Computed values

compound & space group & case & functional & result \\
\hline
Ag2CdZn3Ga2S8 & P1 & - & DD-r²SCANH with spin-orbit coupling & calculated band gap 3.13 eV \\
MnZnSi₂O₆ & P2₁/c & - & r²SCAN+U & density 4.13 g/cm³; energy above competing phases 20 meV/atom \\
AlCd₂AgS₄ & Pmn2₁ & - & HSE & calculated band gap 2.63 eV \\
BeSiAsP & Cc & - & the study of doping limits (r²SCAN, against HSE06's band edges) & n-type doping limit below the conduction-band bottom -0.004 eV; p-type doping limit above the valence-band top -0.17 eV \\
MnFeCo2 & Fm-3m & (331) surface & r²SCAN & surface energy 2.75 J/m2 \\
Li24CaMn3Cl32 & I4/mmm & - & r²SCAN+U & shear modulus 19 GPa; Young's modulus 48 GPa \\
Nb₂Se & C2/m & (001) facet, slab: large & r²SCAN & adsorption energy of H by r2SCAN -0.30 eV \\
La2Ag3Ga5 & P-4m2 & - & GGA-PBEsol & density 7.84 g/cm³; energy above competing phases 2 meV/atom; states at Fermi level 0.38 per eV per atom \\